Computed values

| Compound | System | Theory | Remark | Harmonic wavenumber of the lowest mode in the band [1/cm] | max. harmonic freq. in the band [1/cm] | Harmonic frequency (E ⊥ surface) [1/cm] | ν̃_harm for in-plane polarised light [1/cm] |
|---|---|---|---|---|---|---|---|
| α-cristobalite SiO2(101) slab bearing 4.9 single silanols (≡Si-OH) per square nanometer of surface | band of the bend of OH bonded to Si (3 modes per cell) at the reacting site after the step O-H* + Mo(NMe2)4 → O-Mo(NMe2)3* + HNMe2, supercell cross-section 1.6 nm² | r2SCAN+rVV10 | such values missed their lab check in r2SCAN+rVV10; the product may have lower forms | 995 | 1040 | 1034 | 1021 |
| hydroxylated m-HfO2(-111) with 2.3 terminal and 2.3 bridging OH groups per nm² | band of the symmetric C-H stretch of CH3 bonded to C (2 modes per cell) at the reacting site after the step O-H* + GaEt3 → O-GaEt2* + C2H6, supercell cross-section 1.3 nm² | r2SCAN+rVV10 | such values missed their lab check in r2SCAN+rVV10; the product may have lower forms | 2961 | 2993 | 2962 | 2974 |